rev-vdW-DF2//r2SCAN+rVV10 predicts that Ga(tBu)3 adsorbed on hydroxylated α-Al2O3(0001), with 15.3 bridging OH per nm² (coverage 0.73 per nm², intact) (remark: not checked against measurements) has an adsorption energy (negative if bound) of -0.79 eV.
HSE06 gives Pb replacing Si in alpha-quartz silica (space group P3$_{2}$21) (charge +1, spin 1/2, about C1 symmetry, nucleus: Pb with 4 O at 1.97 to 2.21 Å, part of the defect, 2.21 Å from the atom with the most spin) (remark: HSE06, which gave the structure, may spread the hole too far; the isotropic part lacks core polarization) an isotropic ²⁰⁷Pb hyperfine coupling a of -48.2 MHz and an axial ²⁰⁷Pb hyperfine coupling b (A∥ = a + 2b) of -14.5 MHz.
PBEsol ΔSCF on r2SCAN+rVV10 geometries gives a C atom (bonded to 3 H and N; one of 8 alike) of intact adsorbed Ti(NMe2)4 on bare Mo(110) (coverage 0.89 per nm²) (remark: not checked against measurements; the hole is probably overscreened in this small cell; a charge-transfer final state, so the main line may lie higher) a ΔE$_{B}$(C 1s) vs. gas-phase Ti[N(CH3)2]4 (C bonded to 3 H and N) after adding Φ of the adsorbate-free surface to the Fermi-referenced E$_{B}$ of 0.07 eV.
r2SCAN predicts that a Ga atom (bonded to 4 O; 3.24 Å from the defect) at an O vacancy holding two H (charge +2; as one H on metal and a hydroxyl; the missing O was bonded to 2 In and 2 Ga; nearest metals Ga at 1.8 Å, In at 2.0 Å, Ga at 2.4 Å, In at 2.6 Å and In at 3.7 Å) in amorphous phase of InGaZnO$_{4}$ (270 K/ps quench) (remark: such values missed their lab check; a learned potential made the glass) has a C_Q(⁷¹Ga) of -11.3 MHz and a quadrupolar asymmetry parameter η$_{Q}$ of 0.83.
r2SCAN+rVV10+SOC gives bromine atom replacing sulfur in a free-standing 1T-ZrS$_{2}$ monolayer (remark: a shallow level, mostly set by the cell's size; depends on the cell's size; such values missed their lab check) a (+/0) donor level above the valence band of 1.29 eV, a (+/0) donor level below the conduction band of 0.21 eV and a charge-state transition energy E(+1/0) on the absolute vacuum scale of -5.47 eV.
transition-state theory with Eckart tunneling on ωB97M-V//ωB97X-D3(BJ) predicts that the gas-phase protolysis GeCl4 + HI → GeCl3I + HCl (remark: this method missed its lab check on rates) has a log10 P$_{rxn}$ (per collision, T = 100 °C, high-pressure limit) of -23.8, a log10 P$_{rxn}$ (per collision, T = 200 °C, high-pressure limit) of -19.5, a log10 P$_{rxn}$ (per collision, T = 300 °C, high-pressure limit) of -16.7 and a log10 P$_{rxn}$ (per collision, T = 400 °C, high-pressure limit) of -14.7.
transition-state theory on HSE06-D3(BJ)//r2SCAN+rVV10 with a ωB97M-V cluster correction predicts that the reaction SiH3(g) + H* → SiH4(g) (abstraction by a radical) at a surface Ge atom next to Ge on H-covered Si(001)-2×1 (surface supercell of 2.36 nm²) (remark: r2SCAN+rVV10 missed its lab check on barriers) has a log10 of the rate in s⁻¹ per unoccupied site for gas-phase reactant at 1 Torr crossing the barrier at 400 °C of 2.9, a log10 of the rate in s⁻¹ per unoccupied site for gas-phase reactant at 1 Torr crossing the barrier at 600 °C of 3.2, a log10 of the rate in s⁻¹ per unoccupied site for gas-phase reactant at 1 Torr crossing the barrier at 800 °C of 3.4, a log10 of the rate in s⁻¹ per unoccupied site for gas-phase reactant at 1 Torr crossing the barrier at 1000 °C of 3.6, a log10 k (s⁻¹) for barrier crossing from the adsorbed state, 400 °C of 10.3 and a log10 k (s⁻¹) for barrier crossing from the adsorbed state, 600 °C of 10.9.
HSE06 gives Ba replacing Hf in monoclinic hafnium oxide (N↑ − N↓ equivalent to 1 μB at q = +1 and 0 μB at q = 0) (remark: such values missed their lab check) a ħω_eff, charge state q = +1, along the +1/0 configuration coordinate of 30 meV, a Franck–Condon shift d$_{FC}$ in charge state 0, from the geometry of charge state +1 of 1.42 eV, a HR factor, q = 0, starting at the q = +1 geometry of 38, a ħω_eff, charge state q = 0, along the +1/0 configuration coordinate of 32 meV and a FWHM at 0 K of the luminescence from electron capture by a centre of charge +1 of 0.60 eV.
rev-vdW-DF2 predicts that Si substituting for Sc at the coincidence interface of Al3Sc(111) with two sheets of graphene (one solute atom per 0.87 nm², matched at 3:16 surface cells, rotated by 30°, graphene strained by 1.8% and 1.8%) (remark: the same calculation in r2SCAN missed its lab check; an idealized interface, with no sites tried inside the graphene) has a Rice-Wang strengthening energy per solute atom (positive = strengthening, negative = embrittling), solute remaining on the Al$_{3}$Sc surface of -0.30 eV.
HSE06 on r2SCAN geometries gives C2/m β-Ga$_{2}$O$_{3}$ with 8.33% Mo-for-Ga substitution (3.2×10²¹ dopants per cm³) (dopants: neutral and periodic, site neighbors: 6 O, lattice: undoped r2SCAN, SOC: off) (remark: not checked against measurements; one dopant per cell can't show mixed charge states) a number of mobile carriers per dopant in the bands of the host of 0.00.
r2SCAN-D4//ωB97X-D3(BJ) gives the gas-phase dissociative electron attachment e⁻ + GaH3(PMe3) → GaH2(PMe3) + H⁻ (remark: not checked against measurements) a 0 K thermochemical limit for the reaction of 2.64 eV.
PBE0-D3(BJ) gives gaseous GeMe3(OPh) a d_Ge-C (central atom-ligand bond) of 1.933 angstrom, a d_Ge-O (central atom-ligand bond) of 1.813 angstrom, a q$_{IAO}$ of the central Ge of 1.22 e and a QTAIM atomic charge q(Ge) at the central atom of 1.82 e.
r2SCAN predicts that Pt grain-boundary diffusion in fcc Cu along the Σ5 (210)[001] symmetric tilt boundary (remark: this method missed its lab check) has a Pt_Cu–V_Cu pair migration barrier along [001] of 0.79 eV, a Pt_Cu–V_Cu pair migration barrier along [1-20] of 0.84 eV, an energy barrier for Pt interstitial or interstitialcy migration along [001] of 1.23 eV and an energy barrier for Pt interstitial or interstitialcy migration along [1-20] of 1.59 eV.
PBEsol predicts that Ge on Zr's site in rock-salt ZrN (space group Fm-3m) (remark: not checked against measurements) has a diagonal component of the isotropic elastic dipole tensor, P$_{11}$ = P$_{22}$ = P$_{33}$ (positive for lattice expansion) of 2.0 eV.
ωB97M-V//ωB97X-D3(BJ) gives the gas-phase dissociative electron attachment e⁻ + PhCN → C7H4N (SMILES N#Cc1[c]cccc1) + H⁻ (parent molecule: benzonitrile) (remark: not checked against measurements) a 0 K thermochemical limit for the reaction of 4.12 eV.
ωB97X-D3(BJ) predicts that the gas-phase reaction Mo(cyclo[CH2CHCHCHCHCHCH])(CO)2 + Si(NH2)4 → MoH(cyclo[CH2CHCHCHCHCHCH])(NHSi(NH2)3)(CO)2 (second reactant: a molecular model of an amino group; surface modeled: silicon nitride) has a d(H–N) of the broken bond in the product of 3.56 angstrom, a residual H···N Mayer bond order in the product after cleavage of that bond of 0.00, a distance between the newly bonded Mo and H atoms in the product of 1.69 angstrom, a Mayer bond order between the newly bonded Mo and H atoms in the product of 0.80, a distance between the newly bonded Mo and N atoms in the product of 2.13 angstrom and a Mayer bond order between the newly bonded Mo and N atoms in the product of 0.76.
ωB97M(2) with measured sublimation enthalpies and rev-vdW-DF2's formation energy of the solid predicts that the reaction 3 Mo(PF3)6(g) + 2 SiHCl3(g) → Mo3Si(s) + SiCl4(g) + 18 PF3(g) + 2 HCl(g) (remark: the same calculation in ωB97M-V missed its lab check) has a ΔH_298K for the reaction of 9.24 eV.
ωB97X-D3(BJ) gives gaseous NiPr (name: isopropylnitrene) a ZPVE of 2.593 eV.
ωB97M-V//ωB97X-D3(BJ) gives F atom elimination from TiH$_{2}$F$_{2}$ upon gas-phase electron capture to leave the TiH$_{2}$F⁻ anion (remark: not checked against measurements) a 0 K thermochemical limit for the reaction of 4.81 eV.
r2SCAN+rVV10 gives wurtzite Al$_{0.75}$Sc$_{0.25}$N doped with 8.33% Y on the cation sites (zero stress, single Al$_{32}$Sc$_{12}$Y$_{4}$N$_{48}$ SQS, lowest-energy unconstrained switching path found, 48 f.u. reversed) (remark: not checked against measurements) a ferroelectric switching energy barrier of 64.3 meV per formula unit.
ωB97M-V/SMD//B3LYP-D4 with no outer waters gives the [Zn(C$_{2}$H$_{4}$O$_{7}$P$_{2}$)(H$_{2}$O)$_{3}$]²⁻ anion in water (distorted trigonal bipyramidal, singlet, ligand bound by 2 phosphoryl O, protonated at alcohol O; ligand, in any protonation state: 1-hydroxyethane-1,1-diphosphonate) an energy of the highest occupied molecular orbital of -9.203 eV, an energy of the lowest unoccupied molecular orbital (which may be diffuse) of 0.558 eV, a ΔG$_{solv}$ (implicit solvent) of -979.6 kJ mol⁻¹ and an electric dipole moment with respect to the center of mass of 22.45 D.
optB88-vdW//rev-vdW-DF2 predicts that *SiCl(CH$_{3}$)$_{2}$ → *Si(CH$_{3}$)$_{2}$ + *Cl over Ru(0001) (remark: not checked against measurements) has a ΔE$_{rxn}$ (species adsorbed separately) of -0.55 eV.
r2SCAN-D4/SMD//B3LYP-D4 predicts that the aqueous cleavage of the Si-N bond of Si(NH2)3-NH2 (a cluster model of silicon nitride) by water (helped by HF) (3 further explicit waters, etchant at 1 mol/L, associative path) (remark: this method missed its lab check) has a Gibbs free energy change from the separated reactants to the fourth intermediate (an adduct) at 25 °C of -22.4 kJ mol⁻¹, a G$_{rel}$ of the 3rd TS (2 H transfers, T = 25 °C, separated reactants as reference) of -20.8 kJ mol⁻¹, a G(fifth intermediate, adduct) − G(separated reactants) at 25 °C of -78.9 kJ mol⁻¹, a Gibbs free energy of the fourth transition state (Si-N bond cleavage) relative to the separated reactants at 25 °C of -38.5 kJ mol⁻¹ and a ΔG(separated reactants → product complex) at 25 °C of -122.0 kJ mol⁻¹.
r2SCAN+rVV10 predicts that Ni:ZrO$_{2}$ in the antipolar Pbca phase, 3.12 cation% Ni, with compensating V_O on 1.56% of O sites (fully relaxed Zr$_{31}$NiO$_{63}$ supercell, one special quasi-random structure) (remark: not checked against measurements) has a calculated band gap (counting any defect levels) of 2.6 eV.